compound, space group, system, functional, remark, substitution energy [eV]
VCr2AlB4, Pmmm, "W atom occupying a vanadium lattice site (W_V), 1/4 substitution", PBEsol, -, 1.45
Ga7Te10, R32, "Al atom occupying a Ga lattice site (Al_Ga) (site 1 of 3), 1/14 substitution", PET-OMat-S+D3(BJ) (machine-learned potential), -, 0.00
Ag3Al5, P4mm, "Pb substituting for Al (site 5 of 5), 1 in 20", LDA, doubtful: it includes the strain energy of another functional's geometry, 1.44
ScPt9Sn2, P4/mmm, "In atom occupying a Sn lattice site (In_Sn), 1/4 substitution", PBEsol, -, 0.02
Ca2Rh4AlSi3, C222, "As atom occupying a Si lattice site (As_Si) (4-fold site), 1/9 substitution", optB88-vdW, doubtful: it includes the strain energy of another functional's geometry, 0.33
rhombohedral BaBiO3, R-3, "Y substituting for Bi (site 1 of 2), 1 in 6", PET-OMat-S (machine-learned potential), -, -6.03
Ti5Ir3, P4/mmm, "Mo substituting for Ti (site 3 of 3), 1 in 20", r²SCAN, -, 1.20
TaRuB, Pmma, "Nb substituting for Ta (11-fold site), 1 in 12", PET-OMat-S (machine-learned potential), -, 0.21
MgY2Te4, I4_1/amd, "Ag atom occupying a Mg lattice site (Ag_Mg), 1/4 substitution", rMS-RPBEl, doubtful: it includes the strain energy of another functional's geometry, 2.18
Zn2Si3O8, C2/m, "Cd atom occupying a Zn lattice site (Cd_Zn), 1/6 substitution", HSE06, -, 1.75
Zr3Ga5, Cmcm, "Al atom occupying a Ga lattice site (Al_Ga) (site 1 of 3), 1/20 substitution", r²SCAN+SOC, doubtful: it includes the strain energy of another functional's geometry, 0.18
rock-salt NbC, Fm-3m, "S substituting for C, 1 in 27", PBEsol, doubtful, 0.50
La4SbSe3, Pmmm, "S atom occupying a Se lattice site (S_Se) (site 2 of 2), 1/12 substitution", r²SCAN, -, -0.20
2H-TaSe2, P63/mmc, "Te substituting for Ta, 1 in 8", optB88-vdW, doubtful: it includes the strain energy of another functional's geometry, 3.75
Cd3Zn2S5, Cm, "In atom occupying a Cd lattice site (In_Cd) (site 2 of 3), 1/9 substitution", BLYP, doubtful: it includes the strain energy of another functional's geometry, 0.74
GeSi12C3, Cm, "Al atom occupying a C lattice site (Al_C) (site 1 of 3), 1/6 substitution", HSE06, doubtful: it includes the strain energy of another functional's geometry, 0.54
Nb3Mo3SnGe, R3, "Sb atom occupying a Sn lattice site (Sb_Sn), 1/4 substitution", r²SCAN, -, -0.21
CaPtGa5, P4/mmm, "Zn atom occupying a Ga lattice site (Zn_Ga) (12-fold site), 1/20 substitution", r²SCAN+SOC, -, 0.18
TaW2MoS8, Cm, "As substituting for S (site 1 of 8), 1 in 32", r²SCAN+D3(BJ), -, 2.12
laitakarite (Bi4Se3), R-3m, "C atom occupying a Se lattice site (C_Se) (3-fold site), 1/12 substitution", HSE06+D3(BJ), doubtful: it includes the strain energy of another functional's geometry, 4.88
thortveitite-type Sc2Ge2O7, C2/m, "Re substituting for Ge, 1 in 6", HSE06, doubtful: two programs disagree under PBEsol, 3.18
Rb2BaO2, C2/m, "F atom occupying an O lattice site (F_O), 1/14 substitution", SevenNet-l3i5 (machine-learned potential), -, -2.83
TaFePt2, P4/mmm, "Ni atom occupying a Fe lattice site (Ni_Fe), 1/8 substitution", PET-OMat-S (machine-learned potential), -, -0.11
Mn3Fe4, R3, "Ni substituting for Fe (site 2 of 2), 1 in 20", HSE06, doubtful: this method may have relaxed the cell to another structure than the given one, -0.37